r2SCAN meta-GGA run on ScMgRhCu (space group F-43m) finished: 11 component of the elastic stiffness tensor in Voigt notation = 137 GPa, 12 component of the elastic stiffness tensor in Voigt notation = 97.2 GPa, 44 component of the elastic stiffness tensor in Voigt notation = 48.4 GPa
r2SCAN meta-GGA run on Y13Ag2 (space group P-1) finished: calculated electronic band gap = 0.0 eV
r2SCAN meta-GGA run on VNi7As2 (space group I4/mmm) (remark: metallic, and in good metals electrons carry most of the heat) finished: K/μ = 2.73, longitudinal sound velocity vL = 5.77 km s⁻¹, transverse speed of sound = 2.86 km s⁻¹, average acoustic velocity = 3.21 km s⁻¹, Debye temperature θD = 414 K, κ_min = 1.2 W/(m·K)
r2SCAN+rVV10 run on Y8InSb3Te4 (space group R-3m) finished: wavelength of the reflectance dip = 690 nm, reflectance at the dip = 27 %
r2SCAN+rVV10 shifted to the HSE06 gap run on Bi2MnTe4 (space group R-3m) finished: n(E ⊥ c) at 589 nm = 6.12, refractive index for 589 nm light polarised parallel to the c-axis = 6.82
r2SCAN+rVV10 run on Na2AgU2Se6 (space group C2/m) finished: U spin moment magnitude (with SOC) = 1.53 μ_B
r2SCAN meta-GGA run on Sr2Cu4AgAs3 (space group P-4m2) finished: electric field gradient Vzz at Sr = 1.80 ×10²¹ V/m², asymmetry parameter of the electric field gradient at Sr = 0.11, magnitude of the Sr quadrupole coupling constant = 13.2 MHz, highest zero-field quadrupole resonance frequency of the Sr nuclei = 2.21 MHz, electric field gradient Vzz at Ag = 10.1 ×10²¹ V/m², asymmetry parameter of the electric field gradient at Ag = 0.00
r2SCAN meta-GGA run on NbAl (space group P4/mmm) finished: electric field gradient Vzz at Nb = 5.74 ×10²¹ V/m², asymmetry parameter of the electric field gradient at Nb = 0.00, magnitude of the Nb quadrupole coupling constant = 44.4 MHz, highest zero-field quadrupole resonance frequency of the Nb nuclei = 7.40 MHz, electric field gradient Vzz at Al = -2.65 ×10²¹ V/m², asymmetry parameter of the electric field gradient at Al = 0.00
r2SCAN meta-GGA run on CoNi2Sn4 (space group C2/m) finished: ρλ product along the least favorable axis = 26.4 ×10⁻¹⁶ Ω m²
r2SCAN meta-GGA run on Hf5CoAs3 (space group Pnma) finished: calculated band-gap energy (incl. SOC) = 0.00 eV
r2SCAN+rVV10 run on CsY2InS4 (space group P-6m2) finished: hole effective mass mh* in the (001) plane = 1.8 mₑ, hole mass parallel to the c-axis = 0.58 mₑ
r2SCAN meta-GGA run on Sc2Mg2PtCuZn2 (space group P-4m2) finished: mean Sc Bader volume = 11.3 Å3, mean Mg Bader volume = 5.8 Å3, mean Pt Bader volume = 31.1 Å3, mean Cu Bader volume = 24.4 Å3, mean Zn Bader volume = 22.5 Å3
r2SCAN+rVV10 run on SrSAt (space group C2/m) finished: E_hull = 27 meV/atom, ρ = 4.96 g cm⁻³, formation energy with SOC = -1.571 eV per atom
r2SCAN+rVV10 run on CrN2Se2 (space group C2/m) finished: highest spin moment in any atom-centred sphere = 2.49 μ_B
r2SCAN meta-GGA run on Au13In2 (space group P-1) finished: electric field gradient Vzz at In = -6.42 ×10²¹ V/m², asymmetry parameter of the electric field gradient at In = 0.74, magnitude of the In quadrupole coupling constant = 120 MHz, highest zero-field quadrupole resonance frequency of the In nuclei = 19.0 MHz
HSE06 hybrid DFT run on Rb2Pt(IO3)6 (space group R-3) finished: calculated minimum direct band gap = 4.07 eV, calculated band-gap energy (incl. SOC) = 3.90 eV, calculated smallest direct gap including spin–orbit coupling (SOC) = 4.02 eV
r2SCAN meta-GGA run on KRuRhAs2 (space group I-4m2) finished: CIE L* = 72, CIELAB a* = -5, CIELAB b* = 1, colour coordinate C* (CIELAB) = 5
r2SCAN meta-GGA run on CaMnOSe (space group Pnma) finished: E_f = -2.1 eV per atom
r2SCAN+rVV10 run on C10H16CoN2O4S4 (space group P2_1/c) finished: density-of-states mass of conduction electrons = 8.4 mₑ, conduction band effective density of states Nc at 300 K = 6.1e+20 cm^-3, splitting between the lowest CB and the next like-spin CB = 0.00 eV, absolute energy difference between the majority- and minority-spin conduction band edges = 1.02 eV, mh* = 11 mₑ, density of states effective mass of holes = 6.8 mₑ
r2SCAN meta-GGA run on Y3SnN2 (space group P6_3/mmc) finished: 4d-projected electron count per Y site in the occupied bands = 1.7, DOS-weighted average of E − EF over occupied Y 4d states = -3.01 eV, 5s-projected electron count per Sn site in the occupied bands = 1.5, DOS-weighted average of E − EF over occupied Sn 5s states = -7.32 eV, 5p-projected electron count per Sn site in the occupied bands = 2.8, DOS-weighted average of E − EF over occupied Sn 5p states = -2.35 eV
r2SCAN+rVV10 run on CsAgYCl5 (space group C2/c) finished: electron band mass = 0.68 mₑ
r2SCAN+rVV10 run on Rb3Sc2HfTe6 (space group C2/m) finished: electric field gradient Vzz at Sc = -0.64 ×10²¹ V/m², asymmetry parameter of the electric field gradient at Sc = 0.04, magnitude of the Sc quadrupole coupling constant = 3.41 MHz, highest zero-field quadrupole resonance frequency of the Sc nuclei = 0.731 MHz, electric field gradient Vzz at Hf = -2.85 ×10²¹ V/m², asymmetry parameter of the electric field gradient at Hf = 0.07
r2SCAN meta-GGA run on Fe3Sb (space group Fm-3m) finished: spin contribution to the total magnetic moment with SOC = 7.25 μB per formula unit
r2SCAN+rVV10 run on rock salt neptunium monoantimonide finished: interband part of Im ε(ω) at a photon energy of 3 eV = 11, interband part of Im ε(ω) at a photon energy of 5 eV = 9.7
r2SCAN+U run on manganese orthoarsenate (space group P2_1/c) finished: 11 component of the elastic stiffness tensor in Voigt notation = 135 GPa, 12 component of the elastic stiffness tensor in Voigt notation = 53.8 GPa, 13 component of the elastic stiffness tensor in Voigt notation = 82.5 GPa, 22 component of the elastic stiffness tensor in Voigt notation = 142 GPa, 23 component of the elastic stiffness tensor in Voigt notation = 39.2 GPa, 33 component of the elastic stiffness tensor in Voigt notation = 104 GPa
r2SCAN shifted to the HSE06 gap run on CaFe2O4-type BaDy2O4 finished: index of refraction for a-polarized light (589 nm) = 1.98, refractive index along the b axis at 589 nm = 2.00, refractive index for 589 nm light polarised parallel to the c-axis = 1.98
r2SCAN meta-GGA run on Ti5Rh6Pd (space group Immm) finished: DOS at the Fermi level = 0.65 per eV per atom
r2SCAN + SOC run on NbV2Au2 (space group I4/mmm) finished: MAE density = 2.35 MJ/m³, magneto-crystalline anisotropy energy E_MCA = 0.60 meV per magnetic atom
r2SCAN meta-GGA run on Sc4FeIr3 (space group I4/mmm) finished: 11 component of the elastic stiffness tensor in Voigt notation = 251 GPa, 12 component of the elastic stiffness tensor in Voigt notation = 102 GPa, 13 component of the elastic stiffness tensor in Voigt notation = 111 GPa, 33 component of the elastic stiffness tensor in Voigt notation = 238 GPa, 44 component of the elastic stiffness tensor in Voigt notation = 72.5 GPa, 66 component of the elastic stiffness tensor in Voigt notation = 83.5 GPa
r2SCAN meta-GGA run on Zr4Ag5 (space group I4/mmm) finished: ρλ product along the least favorable axis = 19.6 ×10⁻¹⁶ Ω m²
r2SCAN meta-GGA run on YCo2Zn5 (space group Immm) (remark: metallic, and in good metals electrons carry most of the heat) finished: K/μ = 2.31, longitudinal sound velocity vL = 4.48 km s⁻¹, transverse speed of sound = 2.35 km s⁻¹, average acoustic velocity = 2.62 km s⁻¹, Debye temperature θD = 312 K, κ_min = 0.81 W/(m·K)
r2SCAN meta-GGA run on BiMgTaO5 (space group P21/c) finished: 6s-projected electron count per Bi site in the occupied bands = 1.7, occupied Bi 6s band center relative to the valence band maximum = -7.74 eV, 6p-projected electron count per Bi site in the occupied bands = 1.3, occupied Bi 6p band center relative to the valence band maximum = -3.29 eV, 5d-projected electron count per Ta site in the occupied bands = 2.5, occupied Ta 5d band center relative to the valence band maximum = -3.33 eV